NaBiS$_2$ (space group R$\bar{3}$m, #166) / DFT-PBEsol / density: 5.242 g/cm³ / mean distance to the nearest neighbour: 2.841 Å / lattice constant a: 4.013 Å / lattice constant c: 20.17 Å / mean distance from the Bi site to its 6 nearest neighbours: 2.819 Å
ordered Zr$_{0.5}$Hf$_{0.5}$N (space group R$\bar{3}$m, #166) / DFT-PBEsol / formation energy: -1.97 eV/atom